With ωB97M-V//PBE0-D3(BJ), we obtain for the gas-phase reaction RuO3 → RuO2 + O (remark: not checked against measurements; unsure, as CCSD(T) disagrees) a reaction enthalpy at 298 K of 377.0 kJ/mol.

With PBE0-D3(BJ), we obtain for the gas-phase reaction Ir(CH2CHCHCH2)Cp → IrCp + CH2CHCHCH2 (remark: not checked against measurements) a reaction enthalpy at 298 K of 462.6 kJ/mol and a reaction entropy at 298 K and 1 bar of 211 J/(mol K).

With r2SCAN-D4//ωB97X-D3(BJ), we obtain for the gas-phase abstraction Rh(Me-amd)(CO)2 + OH → Rh(CH3NC(CH3)NCH2)(CO)2 + H2O (Me-amd: N,N'-dimethylacetamidinate) (remark: the same calculation in ωB97M-V missed its lab check on transition metals' reaction enthalpies) a reaction enthalpy at 298 K of -139.4 kJ/mol.

Calculations on the gas-phase reaction Sn(vinyl)Cl3 → SnHCl3 + C2H2 with ωB97M(2)//PBE0-D3(BJ) (remark: not checked against measurements) yield a reaction enthalpy at 298 K of 169.7 kJ/mol.

With PBE0-D3(BJ)//ωB97X-D3(BJ), we obtain for the silylation channel of the gas-phase Al(CH₃)₃ + Si₂H₆ reaction leading to Al(SiH₃)(CH₃)₂ + SiH₃CH₃ (remark: not checked against measurements) a reaction enthalpy at 298 K of -1.0 kJ/mol.

With RPBE//PBE0-D3(BJ), we obtain for the gas-phase reaction Nb((CH3)3CN)(N(CH3)2)3 → Nb((CH3)3CN)(CH3NCH2)(N(CH3)2) + HN(CH3)2 (remark: not checked against measurements) a reaction enthalpy at 298 K of 174.0 kJ/mol.

Calculations on the vapor-phase ligand metathesis of WCl₆ with Si₂H₆ giving WHCl₅ and SiH₃SiH₂Cl with PBE0-D3(BJ)//ωB97X-D3(BJ) (remark: not checked against measurements) yield a reaction enthalpy at 298 K of -1.3 kJ/mol.

With PBE0-D3(BJ), we obtain for the gas-phase reaction Al(iPr-amd)(C2H5)2 → Al(CH3CH(CH3)NC(CH3)NCHCH3)(C2H5)2 + CH3 (iPr-amd: N,N'-diisopropylacetamidinate) (remark: not checked against measurements) a reaction enthalpy at 298 K of 307.1 kJ/mol and a reaction entropy at 298 K and 1 bar of 183 J/(mol K).

Calculations on the gas-phase reaction CoCp2 + Si(OH)(NH2)3 → Co(OSi(NH2)3)Cp + CpH (second reactant: a molecular model of a silanol on nitride; surface modeled: silicon nitride) with ωB97M-V//ωB97X-D3(BJ) (remark: not checked against measurements; the new group bends back onto the metal, which a surface may not allow; a ground state's spin is unsure) yield a reaction enthalpy at 298 K of 42.9 kJ/mol, a Gibbs energy of reaction at 100 °C and 1 bar of 37.7 kJ/mol, a Gibbs energy of reaction at 200 °C and 1 bar of 37.0 kJ/mol, a Gibbs energy of reaction at 300 °C and 1 bar of 36.6 kJ/mol and a Gibbs energy of reaction at 400 °C and 1 bar of 36.5 kJ/mol.

With r2SCAN-D4//ωB97X-D3(BJ), we obtain for the gas-phase reaction HfCpCl3 + cyclo[NHSiH2NHSiH2] → Hf(NHSiH2NHSiH2(cyclo[CHCHCHCHCH]))Cl3 (second reactant: a molecular model of a silazane ring of two Si; surface modeled: silicon nitride) (remark: not checked against measurements; the new group bends back onto the metal, which a surface may not allow; a structure keeps a stray imaginary mode) a reaction enthalpy at 298 K of -25.4 kJ/mol.

Calculations on the gas-phase reaction Al(CH3CH(CH3)O)(N(CH3)2)2 → Al(N(CH3)2)2(CH3CHO) + CH3 with ωB97M(2)//PBE0-D3(BJ) (remark: not checked against measurements) yield a reaction enthalpy at 298 K of 362.6 kJ/mol.

With rev-vdW-DF2//PBE0-D3(BJ), we obtain for the gas-phase reaction MoOCl → MoO + Cl a reaction enthalpy at 298 K of 471.5 kJ/mol.

Calculations on the gas-phase ligand exchange Ru(C2H5)Cp(CO)2 + AlH(CH3)2 → RuHCp(CO)2 + Al(C2H5)(CH3)2 with r2SCAN-D4//ωB97X-D3(BJ) (remark: not checked against measurements) yield a reaction enthalpy at 298 K of -57.6 kJ/mol.

Calculations on the gas-phase reaction GeH3(SiH3) → GeH2 + SiH4 with ωB97M(2)//PBE0-D3(BJ) (remark: not checked against measurements) yield a reaction enthalpy at 298 K of 164.9 kJ/mol.

Calculations on the gas-phase reaction Hf(NEt2)(OMe)3 → Hf(NHEt)(OMe)3 + C2H4 with ωB97M(2)//PBE0-D3(BJ) (remark: not checked against measurements) yield a reaction enthalpy at 298 K of 80.4 kJ/mol.

Calculations on the gas-phase reaction SiCl3N(C(CH3)(NCH3))(CH3) → SiCl3NHCH3 + CH3NCCH2 with rev-vdW-DF2//PBE0-D3(BJ) (remark: not checked against measurements) yield a reaction enthalpy at 298 K of 151.0 kJ/mol.

Calculations on the gas-phase reaction cyclo[C(CCH)CHCHCHCHCH] → cyclo[C(CCH)CHCCHCHCH] + H with PBE0-D3(BJ) yield a reaction enthalpy at 298 K of 458.0 kJ/mol and a reaction entropy at 298 K and 1 bar of 126 J/(mol K).

With ωB97M-V//PBE0-D3(BJ), we obtain for the gas-phase reaction Si(OtBu)4 + H2S → Si(OtBu)3(SH) + tBuOH (remark: not checked against measurements) a reaction enthalpy at 298 K of 68.3 kJ/mol, a Gibbs energy of reaction at 298 K and 1 bar of 53 kJ/mol, a Gibbs energy of reaction at 500 K and 1 bar of 40 kJ/mol and a Gibbs energy of reaction at 700 K and 1 bar of 27 kJ/mol.

With r2SCAN-D4//ωB97X-D3(BJ), we obtain for the reaction IrF₆(g) + SiH₃N(CH₃)₂(g) → Ir(N(CH₃)₂)F₅(g) + SiH₃F(g) (ligand exchange) (remark: not checked against measurements; spin-contaminated; strong spin-orbit coupling is left out) a reaction enthalpy at 298 K of -226.7 kJ/mol.

With PW6B95-D3(BJ)//ωB97X-D3(BJ), we obtain for the gas-phase abstraction BBr3 + SiCl3 → BBr2 + SiBrCl3 a reaction enthalpy at 298 K of 34.1 kJ/mol.

Calculations on the gas-phase reaction WO2F2 + NH3 → WO2F(NH2) + HF with ωB97M-V//PBE0-D3(BJ) (remark: not checked against measurements) yield a reaction enthalpy at 298 K of 31.8 kJ/mol, a Gibbs energy of reaction at 298 K and 1 bar of 33 kJ/mol, a Gibbs energy of reaction at 500 K and 1 bar of 33 kJ/mol and a Gibbs energy of reaction at 700 K and 1 bar of 32 kJ/mol.

Calculations on the gas-phase proton-transfer reaction CuI + N₂H₄ → Cu(NH₂NH) + HI with ωB97M-V//ωB97X-D3(BJ) (remark: this method missed its lab check on transition metals' reaction enthalpies) yield a reaction enthalpy at 298 K of 189.1 kJ/mol, a Gibbs energy of reaction at 100 °C and 1 bar of 187.3 kJ/mol, a Gibbs energy of reaction at 200 °C and 1 bar of 186.5 kJ/mol, a Gibbs energy of reaction at 300 °C and 1 bar of 185.5 kJ/mol and a Gibbs energy of reaction at 400 °C and 1 bar of 184.4 kJ/mol.

With PW6B95-D3(BJ)//ωB97X-D3(BJ), we obtain for the gas-phase reaction HN(CH3)2 + Si(OCH3)(OSiH3)3 → CH3OH + Si(OSiH3)3(N(CH3)2) (second reactant: a molecular model of a methoxy group; surface modeled: silica) (remark: not checked against measurements) a reaction enthalpy at 298 K of 44.0 kJ/mol.

Calculations on the gas-phase reaction SbH2Et → SbH + C2H6 with CCSD(T)//PBE0-D3(BJ) (remark: not checked against measurements) yield a reaction enthalpy at 298 K of 62.2 kJ/mol.

Calculations on the gas-phase reaction Bi(OMe)3 + H2O → Bi(OH)(OMe)2 + MeOH with CCSD(T)//PBE0-D3(BJ) (remark: not checked against measurements) yield a reaction enthalpy at 298 K of 5.7 kJ/mol.

With ωB97M(2)//PBE0-D3(BJ), we obtain for the gas-phase reaction Ga(dmap)3 + H2O → Ga(OH)(dmap)2 + Hdmap (dmap: 1-dimethylamino-2-propoxo) (remark: not checked against measurements) a reaction enthalpy at 298 K of -1.3 kJ/mol.

With PW6B95-D3(BJ)//ωB97X-D3(BJ), we obtain for the vapor-phase ligand metathesis of InCl₃ with Si₂H₆ giving InHCl₂ and SiH₃SiH₂Cl (remark: not checked against measurements) a reaction enthalpy at 298 K of 3.5 kJ/mol.

Calculations on the gas-phase reaction ZnMe(NHiPr) → ZnMe(NH2) + propene with ωB97M(2)//PBE0-D3(BJ) (remark: not checked against measurements) yield a reaction enthalpy at 298 K of 66.5 kJ/mol.

With CCSD(T)//ωB97X-D3(BJ) (ωB97X-V for some structures), we obtain for the gas-phase proton-transfer reaction MoCl₅ + HCOOH → Mo(HCOO)Cl₄ + HCl (remark: the same calculation in ωB97M-V missed its lab check on transition metals' reaction enthalpies) a reaction enthalpy at 298 K of -16.9 kJ/mol.

With r2SCAN-D4//PBE0-D3(BJ), we obtain for the gas-phase reaction Al(CH3CH(CH2)CH3)2(CH2CHCH2) → AlH(CH3CH(CH2)CH3)(CH2CHCH2) + CH3C(CH2)CH3 (remark: the same calculation in ωB97M-V missed its lab check) a reaction enthalpy at 298 K of 100.4 kJ/mol.

Calculations on the gas-phase reaction IrF6 → IrF5 + F with r2SCAN+rVV10//PBE0-D3(BJ) (remark: not checked against measurements) yield a reaction enthalpy at 298 K of 366.5 kJ/mol.

With r2SCAN-D4//ωB97X-D3(BJ), we obtain for the gas-phase oxidative addition Ru(CH3)Cp(CO) + SiH4 → RuH(SiH3)(CH3)Cp(CO) (remark: the same calculation in ωB97M-V missed its lab check on transition metals' reaction enthalpies; the bond is only partly broken in the product) a reaction enthalpy at 298 K of -158.5 kJ/mol.